Calculated properties

compound & symmetry & case & method & remark & result & experimental value \\
\hline
Si₅C & I4̄m2, no. 119 & neutral vacant carbon site (VC), 30-atom supercell & DFT (LDA) & - & electronic density of states near the Fermi level (within about 0.4 eV) 0.139 states/eV per atom & - \\
Zr4Ti4N5 & P-4m2 & - & DFT-PBEsol & - & electronic density of states near the Fermi level (within about 0.4 eV) 0.580 states/eV per atom & - \\
MnV₃Fe₄Co₄Si₄ & P4̄3m, no. 215 & - & DFT-PBE & - & electronic density of states near the Fermi level (within about 0.4 eV) 0.585 states/eV per atom; near-EF spin polarization 68.64 %; max. atomic spin moment ms 2.930 Bohr magnetons; ΔH_mix relative to VFeCoSi (F4̄3m) and MnFeCoSi (F4̄3m) -8.701 meV per atom & - \\
VIr₃ & I4/mmm, no. 139 & substitutional copper on the iridium site (Cu_Ir) (site 2 of 2), substituted fraction x = 1/24 & DFT-PBEsol & - & electronic density of states near the Fermi level (within about 0.4 eV) 0.779 states/eV per atom & - \\
Sc6CdIn & P-6m2 & Ta substituting for Sc (site 2 of 2), 1 in 18 & DFT-PBE & doubtful: the average over energy may be far from the value at the Fermi level itself, and can even change the other way & electronic density of states near the Fermi level (within about 0.4 eV) 1.298 states/eV per atom & - \\
rock-salt TiC & Fm3̄m, no. 225 & - & DFT-PBEsol & - & electronic density of states near the Fermi level (within about 0.4 eV) 0.150 states/eV per atom & - \\
YAg₂ & I4/mmm, no. 139 & substitutional tantalum on the yttrium site (TaY), substituted fraction x = 1/9 & DFT-PBE & - & electronic density of states near the Fermi level (within about 0.4 eV) 0.405 states/eV per atom & - \\
Y2PtZn & P4/mmm & Al substituting for Zn, 1 in 8 & DFT-PBE & - & electronic density of states near the Fermi level (within about 0.4 eV) 0.605 states/eV per atom & - \\
Hf2Ti2NbN5 & R3m & Zr substituting for Hf (site 1 of 2), 25% Zr & r2SCAN+SOC & - & electronic density of states near the Fermi level (within about 0.4 eV) 0.370 states/eV per atom & - \\
ordered W₀.₅Mo₀.₅N & Pmm2, no. 25 & substitutional bismuth on the tungsten site (BiW), substituted fraction x = 1/8 & DFT-PBE & - & electronic density of states near the Fermi level (within about 0.4 eV) 0.462 states/eV per atom & - \\
Pt & Fm-3m & - & DFT-r2SCAN & doubtful & electronic density of states near the Fermi level (within about 0.4 eV) 1.509 states/eV per atom & - \\
WVS4 & P-6m2 & Ga substituting for V, 1 in 4 & r2SCAN+rVV10 & - & electronic density of states near the Fermi level (within about 0.4 eV) 0.274 states/eV per atom; near-EF spin polarization 36.00 %; total spin moment ms of the cell 2.771 Bohr magnetons; max. atomic spin moment ms 0.987 Bohr magnetons & - \\
ordered Hf₀.₂Ti₀.₈Se₂ & P3̄m1, no. 164 & substitutional tantalum on the titanium site (TaTi) (site 2 of 2), substituted fraction x = 1/12 & PBE+D3(BJ) & - & electronic density of states near the Fermi level (within about 0.4 eV) 0.325 states/eV per atom & - \\
Hf₃TaSe₇Te & P3m1, no. 156 & neutral vacant selenium site (VSe) (site 2 of 7), 36-atom supercell & PBE+D3(BJ) & - & electronic density of states near the Fermi level (within about 0.4 eV) 0.292 states/eV per atom & - \\
HfZr₂N₃ & C2/m, no. 12 & - & optB88-vdW & - & electronic density of states near the Fermi level (within about 0.4 eV) 0.313 states/eV per atom & - \\
HfTiNb2Ge8 & C222 & - & DFT (LDA) & - & electronic density of states near the Fermi level (within about 0.4 eV) 0.350 states/eV per atom & - \\
HfTiS₂Se₂ & P2/m, no. 10 & neutral vacant titanium site (VTi), 24-atom supercell & DFT (LDA) & - & electronic density of states near the Fermi level (within about 0.4 eV) 0.445 states/eV per atom & - \\
La₂Pt₃AuSi₄ & C2, no. 5 & neutral nitrogen interstitial (Nᵢ), 30-atom supercell & DFT-r2SCAN & - & electronic density of states near the Fermi level (within about 0.4 eV) 0.361 states/eV per atom & - \\
CuO & P42/mmc & neutral O vacancy, 32-atom cell & DFT-PBEsol & - & electronic density of states near the Fermi level (within about 0.4 eV) 0.570 states/eV per atom & - \\
hexagonal ScMnO₃ & - & - & DFT-PBEsol & - & electronic density of states near the Fermi level (within about 0.4 eV) 0.139 states/eV per atom; near-EF spin polarization -3.37 %; max. atomic spin moment ms 3.459 Bohr magnetons & ordered moment = 4 μB (hexagonal YMnO3 type, for Mn, approximate, neutron diffraction) \\
MnCoPdNi & Pmmm, no. 47 & - & DFT-r2SCAN & - & electronic density of states near the Fermi level (within about 0.4 eV) 0.593 states/eV per atom; near-EF spin polarization -50.66 %; max. atomic spin moment ms 3.787 Bohr magnetons & - \\
ZrSiO & P4/nmm, no. 129 & neutral vacant oxygen site (VO), 24-atom supercell & DFT-r2SCAN & - & electronic density of states near the Fermi level (within about 0.4 eV) 0.213 states/eV per atom & - \\
Ge-IV & - & - & optB86b-vdW & - & electronic density of states near the Fermi level (within about 0.4 eV) 0.230 states/eV per atom & - \\
Ti₄GaAlC₂ & P6̄m2, no. 187 & - & PW91 & - & electronic density of states near the Fermi level (within about 0.4 eV) 0.391 states/eV per atom & - \\